Computed values

tetragonal ZnKPS₄ (space group No. 82) | r2SCAN+rVV10 | formation energy per atom: -0.8 eV atom⁻¹
LiOsAl2 (space group P4/mmm) | GGA-PBEsol | crystallographic density Dx: 7.50 g/cc | electronic density of states at the Fermi level N(EF): 0.23 per eV per atom
cubic Os₂TaMg (space group No. 225) | r²SCAN | electrical resistivity at 300 K: 16 μΩ-cm
orthorhombic BeCaBr₄ (space group No. 63) | rev-vdW-DF2 | crystallographic density Dx: 3.55 g/cc | E_compound − E_competing phases: 46 meV/atom